formula; symmetry; functional; remark; enthalpy of mixing ΔH_mix with respect to pure Fm-3m thorium and Fm-3m sodium [meV/atom]
NaTh; Cmmm; DFT-LDA; doubtful: it includes the strain energy of another functional's geometry; 364.9